First-principles data

Crystal  System  Theory  Remark  Result
amorphous SiO2 with 4.1 OH per nm²  reaction MoF6 → MoF5* + F* at a full inhibitor layer of bis(dimethylamino)dimethylsilane (bound by SiMe2(NMe2)2 + H* → SiC4H12N* + C2H7N; 2.1 per nm²), 1.45 nm² cell, gas at 10 Pa  transition-state theory on rev-vdW-DF2//r²SCAN+rVV10  not checked against measurements; a product has no bond to the surface, and might desorb; one patch of a glass that a learned potential made; the product can fall back, so it assumes a further step that takes 1 s; the slab has a lower form; with estimated vibrations  log10 of the net rate per site in s⁻¹, ignoring competing reactions (250 °C) -14.4; log10 of the net rate per site in s⁻¹, ignoring competing reactions (400 °C) -11.3; log10 of the net rate per site in s⁻¹, ignoring competing reactions (550 °C) -10.0
pristine TiN(100)  reaction RuO4 → RuO3* + O* at a full inhibitor layer of pyridine (bound by pyridine → C5H4N* + ½ H2; 4.5 per nm²), 1.78 nm² cell, gas at 10 Pa  transition-state theory on rev-vdW-DF2//r²SCAN+rVV10  not checked against measurements; from a constrained structure, not a true saddle; its electronic state is in doubt; other bonds change too; the adsorbed precursor is ionized, so this holds only at about one per cell; with estimated vibrations  log10 of the net rate per site in s⁻¹, ignoring competing reactions (150 °C) 4.3; log10 of the net rate per site in s⁻¹, ignoring competing reactions (250 °C) 4.3; log10 of the net rate per site in s⁻¹, ignoring competing reactions (350 °C) 4.2
amorphous Al₂O₃ with 7.2 OH per 100 Å² of surface  reaction SnCl4 → SnCl3* + Cl*, 1.11 nm² cell, gas at 10 Pa  transition-state theory on HSE06-D3(BJ)//r²SCAN+rVV10  r2SCAN+rVV10 missed its lab check on sticking probabilities; one patch of a glass that a learned potential made; other bonds change too; the product can fall back, so it assumes a further step that takes 1 s; the slab has a lower form; with estimated vibrations  log10 of the net rate per site in s⁻¹, ignoring competing reactions (150 °C) -6.7; log10 of the net rate per site in s⁻¹, ignoring competing reactions (250 °C) -5.7; log10 of the net rate per site in s⁻¹, ignoring competing reactions (350 °C) -6.3; log10 of the net rate per site in s⁻¹, ignoring competing reactions (450 °C) -7.5
bare W(110) surface  reaction [C2H3O2]* + MoOCl4 → Cl* + [C2H3O2]MoOCl3* at a full inhibitor layer of acetic acid (bound by AcOH → C2H3O2* + ½ H2; 7.4 per nm²), 1.48 nm² cell, gas at 10 Pa  transition-state theory on optB88-vdW//r²SCAN+rVV10  not checked against measurements; each molecule is taken to wait as the bound ion; from a constrained structure, not a true saddle; its electronic state is in doubt; the adsorbed precursor is ionized, so this holds only at about one per cell; the final products' energy is unknown; with estimated vibrations  log10 of the net rate per site in s⁻¹, ignoring competing reactions (250 °C) -30.5; log10 of the net rate per site in s⁻¹, ignoring competing reactions (400 °C) -21.1; log10 of the net rate per site in s⁻¹, ignoring competing reactions (550 °C) -15.8
amorphous Si3N4 with 4.3 NH2 and 4.3 NH per nm², carrying the product of Mo(C6H6)2 → Mo(C6H6)* + C6H6  reaction Mo(C6H6)* + H2 → MoH(C6H6)* + H* (with that H on an atom that held the fragment, with further changes of bonds), 1.16 nm² cell, gas at 10 Pa  transition-state theory on r²SCAN+rVV10  not checked against measurements; a lower path may exist; includes a rearrangement of the surface; its edge-sharing tetrahedra may be unusually reactive; one patch of a glass that a learned potential made; other bonds change too; the adsorbed molecule has a nearly broken bond; the precursor's own reaction is doubtful; the product can fall back, so it assumes a further step that takes 1 s; the slab has a lower form  log10 of the net rate per site in s⁻¹, ignoring competing reactions (150 °C) -13.2; log10 of the net rate per site in s⁻¹, ignoring competing reactions (250 °C) -11.5; log10 of the net rate per site in s⁻¹, ignoring competing reactions (350 °C) -11.3; log10 of the net rate per site in s⁻¹, ignoring competing reactions (450 °C) -11.3
bare Cu(111)  reaction AlEt3 → C6H14Al* + H* (by C-H scission; AlEt3 = triethylaluminium), 0.88 nm² cell, gas at 10 Pa  transition-state theory on optB88-vdW//r²SCAN+rVV10  r2SCAN+rVV10 missed its lab check on sticking probabilities; assumes that the H is carried off; crowded by its periodic images  log10 of the net rate per site in s⁻¹, ignoring competing reactions (150 °C) 2.5; log10 of the net rate per site in s⁻¹, ignoring competing reactions (250 °C) 1.8; log10 of the net rate per site in s⁻¹, ignoring competing reactions (350 °C) 1.4; log10 of the net rate per site in s⁻¹, ignoring competing reactions (450 °C) 1.1
bare Ru(0001)  reaction Ru(EtCp)2 → C14H17Ru* + H* (by C-H scission; Ru(EtCp)2 = bis(ethylcyclopentadienyl)ruthenium) at a full inhibitor layer of trimethylamine (bound by NMe3 → C3H8N* + ½ H2; 3.2 per nm²), 1.57 nm² cell, gas at 10 Pa  transition-state theory on optB88-vdW//r²SCAN+rVV10  not checked against measurements; an unconfirmed saddle; assumes that the H is carried off; with estimated vibrations  log10 of the net rate per site in s⁻¹, ignoring competing reactions (150 °C) -3.8; log10 of the net rate per site in s⁻¹, ignoring competing reactions (250 °C) -3.4; log10 of the net rate per site in s⁻¹, ignoring competing reactions (350 °C) -3.1
amorphous HfO₂ with 6.7 OH per 100 Å² of surface  reaction O-H* + HfCp2Cl2 → O-Hf(C5H5)2Cl* + HCl (HfCp2Cl2 = dichlorobis(cyclopentadienyl)hafnium) at a full inhibitor layer of bis(dimethylamino)dimethylsilane (bound by SiMe2(NMe2)2 + H* → SiC4H12N* + C2H7N; 1.7 per nm²), 1.19 nm² cell, gas at 10 Pa  transition-state theory on optB88-vdW//r²SCAN+rVV10  not checked against measurements; from a constrained structure, not a true saddle; one patch of a glass that a learned potential made; with estimated vibrations  log10 of the net rate per site in s⁻¹, ignoring competing reactions (150 °C) -10.7; log10 of the net rate per site in s⁻¹, ignoring competing reactions (250 °C) -8.5; log10 of the net rate per site in s⁻¹, ignoring competing reactions (350 °C) -6.9